According to MVS, a neutral V-on-Ir antisite in V6IrGa in Pm-3 (32-atom cell) has a density of states within about 0.4 eV of the Fermi level of 0.881 states/eV per atom.

According to r2SCAN+rVV10, monoclinic ScTi7Ni4 in No. 8 (dopants on nearby sites) has a density of states within about 0.4 eV of the Fermi level of 1.121 states/eV per atom and an interaction energy of the pair (negative for attraction) of -0.270 eV.

At the LDA level, a neutral nitrogen interstitial in trigonal TaMoCN in No. 156 (32 atoms/cell) shows a density of states within about 0.4 eV of the Fermi level of 0.329 states/eV per atom.

At the HSE06 level, manganese at the chromium position in tetragonal CrAl3 in No. 139 (1 out of 8) shows a density of states within about 0.4 eV of the Fermi level of 0.211 states/eV per atom, a spin polarisation near the Fermi level of -1.45 %, a net spin moment of the cell of 0.116 μB and a largest spin moment on one atom of 3.827 μB.

According to HSE06, Ti3Ni2AgAl15 in Cm has a density of states within about 0.4 eV of the Fermi level of 0.365 states/eV per atom and an energy of mixing from TiNiAl5 and TiAgAl5 in the R3m structure of 11.08 meV/atom.

At the optB88-vdW level, lithium at the platinum position in L1₂-ordered Pt3Ag (1 out of 24) shows a density of states within about 0.4 eV of the Fermi level of 0.872 states/eV per atom.

According to TPSS, tetragonal Ti2Si in No. 140 has a density of states within about 0.4 eV of the Fermi level of 0.637 states/eV per atom.

According to HSEsol, a neutral hydrogen interstitial defect in tetragonal Nb2Cr in No. 139 (27 atoms/cell) has a density of states within about 0.4 eV of the Fermi level of 0.728 states/eV per atom.

According to HSE06, a neutral palladium monovacancy in tetragonal Co2PdAl3 in No. 123 (24 atoms/cell) has a density of states within about 0.4 eV of the Fermi level of 0.181 states/eV per atom.

At the PBEsol+D3(BJ) level, monoclinic Au2Ga5 in No. 15 shows a density of states within about 0.4 eV of the Fermi level of 0.266 states/eV per atom.

According to r²SCAN, manganese at the tantalum position in orthorhombic HfTaNb6 in No. 38 (doped with 16.7% manganese) has a density of states within about 0.4 eV of the Fermi level of 1.285 states/eV per atom.

According to LDA, germanium at the arsenic position in tetragonal Sc4AsS4 in No. 87 (1 out of 4) has a density of states within about 0.4 eV of the Fermi level of 0.329 states/eV per atom.

According to r2SCAN+SOC, Hf4TaNb3N8 in Pm has a density of states within about 0.4 eV of the Fermi level of 0.249 states/eV per atom.

According to LDA, bromine at the sulfur position (site 3 of 4) in trigonal Hf3NbS8 in No. 164 (1 out of 24) has a density of states within about 0.4 eV of the Fermi level of 0.329 states/eV per atom.

According to PBEsol, CrCoNi2 in P4/mmm (remark: doubtful) has a density of states within about 0.4 eV of the Fermi level of 1.230 states/eV per atom, a spin polarisation near the Fermi level of 61.64 %, a shear modulus (Hill average) of 131.4 GPa, a Young's modulus (Hill average) of 330.9 GPa, an elastic constant C11 of 337.8 GPa and an elastic constant C12 of 156.8 GPa.

According to PBEsol, tetragonal Ba3NiO5 in No. 140 has a density of states within about 0.4 eV of the Fermi level of 0.626 states/eV per atom, a spin polarisation near the Fermi level of -23.06 % and a largest spin moment on one atom of 1.851 μB.